Computed values

Within PBEsol, Nb3Mn (Cmmm, No. 65) is found to have a polycrystalline shear wave velocity of 2.555 km s⁻¹ and a θ_D from elastic constants of 341.9 K.

Within HSE06, Hf2MoN3 (Immm, No. 71) is found to have a cell volume per atom of 11.1 Å³/atom.